{"formula": "SnCdSe2", "case": "sheet, +3% uniaxial strain along a shortest lattice vector, other dimensions held", "xc": "DFT-r2SCAN", "avg. NN distance rNN [Å]": 2.638, "z_max − z_min of the atomic positions [Å]": 3.310, "d_min(Se–first shell) [Å]": 2.606, "maximum distance from Se to its first-shell neighbors [Å]": 2.811}
{"formula": "TaMoS₄ (tantalum molybdenum sulfide)", "case": "two-dimensional structure, fixed TaMoSe₄ cell", "xc": "DFT-PBEsol", "avg. NN distance rNN [Å]": 2.439, "z_max − z_min of the atomic positions [Å]": 3.035, "mean distance d_avg of the 3 nearest atoms from the S site [Å]": 2.452}
{"formula": "brannerite CdO₆V₂", "case": "(010)-plane biaxial strain: +3%, cell clamped out of plane", "xc": "DFT-PBEsol", "avg. NN distance rNN [Å]": 1.784, "d_min(V–first shell) [Å]": 1.667, "maximum distance from V to its first-shell neighbors [Å]": 1.863}
{"formula": "ordered W₀.₇₅Mo₀.₂₅O₃", "sg": "I4mm", "case": "-2.4% [110] uniaxial strain, lateral dimensions fixed", "xc": "DFT-r2SCAN", "avg. NN distance rNN [Å]": 1.809, "d_min(Mo–first shell) [Å]": 1.718, "maximum distance from Mo to its first-shell neighbors [Å]": 1.876}
{"formula": "Ba₂CoO₇Si₂", "sg": "P4̄2₁m", "case": "applied [110]–[001] shear of +1.5%", "xc": "DFT-PBEsol", "avg. NN distance rNN [Å]": 1.831, "d_min(Si–first shell) [Å]": 1.613, "maximum distance from Si to its first-shell neighbors [Å]": 1.680}
{"formula": "Ag₂AsBaP", "sg": "I4mm", "case": "fixed BaCu₂PAs cell", "xc": "DFT-PBEsol", "avg. NN distance rNN [Å]": 2.677, "mean distance d_avg of the 4 nearest atoms from the Ag site [Å]": 2.583}
{"formula": "layered hexagonal AlN", "sg": "P63/mmc", "case": "+1.5% biaxial strain in the (10-10) plane, other dimensions held", "xc": "DFT-PBE", "avg. NN distance rNN [Å]": 1.925, "d_min(N–first shell) [Å]": 1.925, "maximum distance from N to its first-shell neighbors [Å]": 2.125}
{"formula": "C₂Fe₃Ge", "sg": "P6₃/mmc", "case": "fixed Ti₃C₂Ge cell", "xc": "DFT-PBEsol", "avg. NN distance rNN [Å]": 2.131, "avg. 1NN shell distance (Fe site) [Å]": 2.028}
{"formula": "FNZr", "sg": "F4̄3m", "case": "+1% [001] uniaxial strain, lateral dimensions fixed", "xc": "DFT-PBEsol", "avg. NN distance rNN [Å]": 2.239, "d_min(F–first shell) [Å]": 2.239, "maximum distance from F to its first-shell neighbors [Å]": 2.239}
{"formula": "HfTiN", "sg": "Pmn21", "case": "+3.6% uniaxial strain along [010], other dimensions held", "xc": "DFT-PBE", "avg. NN distance rNN [Å]": 2.156, "d_min(Hf–first shell) [Å]": 2.242, "maximum distance from Hf to its first-shell neighbors [Å]": 2.284}
{"formula": "ordered Sc₀.₇₅Al₀.₂₅N", "sg": "R3̄m", "case": "(101̄0)-plane biaxial strain: +1.5%, cell clamped out of plane", "xc": "DFT-PBEsol", "avg. NN distance rNN [Å]": 2.183, "d_min(Al–first shell) [Å]": 2.113, "maximum distance from Al to its first-shell neighbors [Å]": 2.146}
{"formula": "ordered In₀.₂₅Ga₀.₇₅As", "sg": "R3m", "case": "fixed InGa₃P₄ cell", "xc": "DFT-PBE", "avg. NN distance rNN [Å]": 2.407, "mean distance d_avg of the 4 nearest atoms from the As site [Å]": 2.437}